Calculated properties

We ran LAK on r2SCAN geometries on an In atom (neighbours O at 2.10, 2.12, 2.15, 2.23 and 2.36 Å; nearest metal Ga at 3.05 Å; 2.17 Å from the defect) with the most spin in its sphere at an O vacancy (charge +1; the missing O was bonded to 3 In and 1 Ga; nearest metals In at 2.1 Å, In at 2.2 Å, In at 2.3 Å, Ga at 2.3 Å and Ga at 3.3 Å) in InGaZnO₄ in the amorphous state (remark: a learned potential made the glass; it may ionize in a larger cell; this form is never the stable one in HSE06) and found that its net s spin on the atom (in its PAW sphere) is 0.061 electrons, its net p spin on the atom (in its PAW sphere) is 0.043 electrons and its net d spin on the atom (in its PAW sphere) is 0.007 electrons.